Calculated properties

PBEsol ΔSCF on HSE06 geometries gives an O atom (bonded to 2 Si at 1.61 to 1.66 Å with an angle of 140°; 3.8 Å from the defect's centre; at the interface) at a Si dangling bond (backed by three Si, a centre of the Pb family) (charge 0; spin moment 1 μB; 1.6 Å into the Si from the interface) in a stack of Si(111)–SiO2 interface model 2 (remark: atoms' shifts narrowly missed their lab check; one small model of the interface) an initial-state term of ΔEB(O 1s) relative to the same atom in the defect-free model of 0.00 eV and a final-state (screening) contribution to the O 1s binding energy shift relative to the same atom in the defect-free structure of -0.01 eV.
r2SCAN ΔSCF on r2SCAN+rVV10 geometries predicts that an O atom (in C8H24N4O3Ta; bonded to H and O) of the adsorbed product of the step O-Ta(NMe2)4* + O3 → O-Ta(NMe2)3(NMeCH2-OOOH)* (earlier: Ta(NMe2)5 binds at O-H and loses NMe2 as HNMe2) on hydroxylated α-cristobalite SiO2(101) (single silanols, 4.9 OH/nm²) (0.61 nm⁻² coverage) (remark: not checked against measurements; the product may have lower forms) has an initial-state (IS) contribution to the O 1s core-electron binding energy (CEBE) shift from O bound to another O atom in gaseous O3 of -0.77 eV.